First-principles data

According to DFT (r2SCAN), Sn2Ge2Se3Te in Pm, #6 (remark: doubtful: it includes the strain energy of another functional's geometry) has an E_f of -0.2 eV/atom.
According to DFT (r2SCAN), Sr3AsCl3 in Pm-3m, #221 has an E_f of -2.3 eV/atom.